A Hf_Ti center (8-fold site) in Ti5Ge3 (P6_3/mcm) (1/20 substitution) was studied in PET-OMat-S (machine-learned potential), where its energy of substitution equals 0.54 eV.

Within PBE+D3(BJ), a Zn_Ga center (site 3 of 4) in Ga4InSb5 (Cm) (1/12 substitution) (remark: doubtful: it includes the strain energy of another functional's geometry) is found to have an energy of substitution of 0.38 eV.

A Fe_Al center in aluminum diboride (AlB2) (P6/mmm) (1/8 substitution) was studied in GGA-PBEsol, where its energy of substitution equals -0.22 eV.

Au substituting for Ni in Hf2PtNiGe2 (P-4m2) (1 in 4) was studied in SevenNet-0 (machine-learned potential), where its energy of substitution equals 0.94 eV.

Within PET-OMat-S (machine-learned potential), a Cd_Ag center (next to 2 Br and 4 Cl) in Ag2ClBr (Imma) (1/16 substitution) is found to have an energy of substitution of -0.49 eV.

Within SevenNet-l3i5 (machine-learned potential), a Mg_Na center in ScNaO2 (R-3m) (biaxial ε∥ = +4.5% on (0001), doping level 1/7) is found to have an energy of substitution of 0.78 eV.

Within r²SCAN, Ga substituting for Si (next to 2 Si and 4 Ti) in HfTi3Si8 (C2) (1 in 24) is found to have an energy of substitution of -0.09 eV.

Within r²SCAN, a Hf_Ta center in Co6TaTi (P4/mmm) (1/4 substitution) (remark: doubtful: it includes the strain energy of another functional's geometry) is found to have an energy of substitution of 0.32 eV.

A P_S center (site 5 of 5) in Zn6S5Se (P3m1) (1/20 substitution) was studied in MACE-MPA-0 (machine-learned potential), where its energy of substitution equals 1.55 eV.

Within GGA-PBE, a Ga_In center in Heusler InAu2Lu (1/8 substitution) (remark: doubtful) is found to have an energy of substitution of 0.16 eV.

Within PET-OMat-S (machine-learned potential), Zn substituting for In in YScInN3 (Imm2) (1 in 5) is found to have an energy of substitution of 0.70 eV.

Within GGA-PBE, an I_Se center (next to 4 Zn) in Zn3CdSe4 (Pmm2) (+1.2% (100) biaxial strain ({110} of the parent cubic lattice), 1 out of 16 replaced) (remark: doubtful) is found to have an energy of substitution of 1.30 eV.

Within PET-OMat-S+D3(BJ) (machine-learned potential), In substituting for W in WMoS3Te (P3m1) (1 in 4) is found to have an energy of substitution of 3.92 eV.

A Zn_Hg center in HgPdMgLi (F-43m) (1/8 substitution) was studied in rev-vdW-DF2 (remark: doubtful: it includes the strain energy of another functional's geometry), where its energy of substitution equals -0.09 eV.

An Al_Ga center in GaIn2Sb2As (Cm) (1/6 substitution) was studied in PET-MAD-S 1.6 (machine-learned potential), where its energy of substitution equals -0.14 eV.

Within MACE-MPA-0 (machine-learned potential), a Sc_Y center in Al2YLaO6 (R32) (1/4 substitution) is found to have an energy of substitution of 1.07 eV.